First-principles data

amorphous oxide of In and Zn in the atomic ratio 5:1, O atom (neighbours In at 2.08 Å (which has 6 O), In at 2.09 Å (5 O), Zn at 2.15 Å (5 O), Zn at 2.36 Å (5 O)), quenched, defect-free, sample ID 3, 1 eV broadening applied, energy calibrant: measured ZnO peak / r2SCAN with half a core hole (remark: not checked against measurements; a learned potential made the glass) / O K-edge σ_abs at peak 1 of 2 0.96 Mb / O K-edge XAS peak cross-section (peak 2 of 2) 0.48 Mb